First-principles data

SO3 (P21/c), +3% biaxial strain in the (001) plane; rev-vdW-DF2; onset of strong absorption (10 per μm): 5.872 eV; reflectance at 589 nm: 7.654 %; refractive index at 589 nm: 1.765; extinction coefficient at 589 nm: 0.000; refractive index at 193 nm: 2.428; extinction coefficient at 193 nm: 0.399
Hg2Zn2SeTe3 (No. 115); GW (G0W0 from HSE06); onset of strong absorption (10 per μm): 2.016 eV; reflectance at 589 nm: 31.77 %; refractive index at 589 nm: 3.469; extinction coefficient at 589 nm: 0.604; refractive index at 193 nm: 1.973; extinction coefficient at 193 nm: 1.974
orthorhombic calcium zirconate (No. 62); r²SCAN; onset of strong absorption (10 per μm): 4.930 eV; reflectance at 589 nm: 12.78 %; refractive index at 589 nm: 2.113; extinction coefficient at 589 nm: 0.000; refractive index at 193 nm: 2.545; extinction coefficient at 193 nm: 1.278 [experimental value: refractive index 2.05 (orthorhombic perovskite, at 589 nm, least principal value)]
ScVCr2O6 (No. 146); r²SCAN (remark: not the ground state); onset of strong absorption (10 per μm): 2.433 eV; reflectance at 589 nm: 19.97 %; refractive index at 589 nm: 2.551; extinction coefficient at 589 nm: 0.373; refractive index at 193 nm: 2.321; extinction coefficient at 193 nm: 1.355
Cd5S4Se (No. 87), [001] axis strained uniaxially by -2%; TM; onset of strong absorption (10 per μm): 2.685 eV; reflectance at 589 nm: 30.60 %; refractive index at 589 nm: 3.471; extinction coefficient at 589 nm: 0.124; refractive index at 193 nm: 1.569; extinction coefficient at 193 nm: 1.913
pentaborane (No. 107); r2SCAN+D3(BJ); onset of strong absorption (10 per μm): 6.497 eV; reflectance at 589 nm: 6.986 %; refractive index at 589 nm: 1.718; extinction coefficient at 589 nm: 0.000; refractive index at 193 nm: 2.301; extinction coefficient at 193 nm: 0.118
SrSbAsO6 (P312), +4.5% shear strain between [1-100] and [0001]; SCAN; onset of strong absorption (10 per μm): 4.805 eV; reflectance at 589 nm: 9.270 %; refractive index at 589 nm: 1.875; extinction coefficient at 589 nm: 0.000; refractive index at 193 nm: 1.839; extinction coefficient at 193 nm: 0.485
hexagonal lithium peroxide, [1-100] axis strained uniaxially by +1.5%; GGA-PBEsol; onset of strong absorption (10 per μm): 4.138 eV; reflectance at 589 nm: 10.88 %; refractive index at 589 nm: 1.984; extinction coefficient at 589 nm: 0.026; refractive index at 193 nm: 1.833; extinction coefficient at 193 nm: 0.016
bismuth vanadate (No. 63); SCAN; onset of strong absorption (10 per μm): 2.931 eV; reflectance at 589 nm: 18.28 %; refractive index at 589 nm: 2.494; extinction coefficient at 589 nm: 0.000; refractive index at 193 nm: 2.602; extinction coefficient at 193 nm: 1.733 [experimental value: BiVO4 (phase not stated): refractive index 2.45 (single crystal, at 670 nm, mean refractive index)]
MgAg2F8 (No. 97); GGA-PBEsol; onset of strong absorption (10 per μm): 2.137 eV; refractive index at 589 nm: 2.150; refractive index at 193 nm: 1.100; extinction coefficient at 193 nm: 0.039
bismuth oxyselenide (No. 139); N12; onset of strong absorption (10 per μm): 1.691 eV; reflectance at 589 nm: 40.58 %; refractive index at 589 nm: 4.314; extinction coefficient at 589 nm: 0.895; refractive index at 193 nm: 1.177; extinction coefficient at 193 nm: 1.757
Bi2AlS4I (C2/m), +1% biaxial strain in the (001) plane; GGA-PBEsol; onset of strong absorption (10 per μm): 2.253 eV; reflectance at 589 nm: 38.06 %; refractive index at 589 nm: 4.202; extinction coefficient at 589 nm: 0.273; refractive index at 193 nm: 1.582; extinction coefficient at 193 nm: 1.367